Simulation summary

HfZr2NbN4 (#160), (11-20) face, 4.8 Å film / r2SCAN meta-GGA / γ_surf: 2.75 J m⁻²